[MS-PBEl] Sr2BaO (space group #227), substitutional Hf on the Sr site (Hf_Sr), 1 in 16 (remark: doubtful: the moment doesn't fit the electron count, so bands are partly filled on this k-mesh): calculated electronic gap between occupied and empty levels = 0.000 eV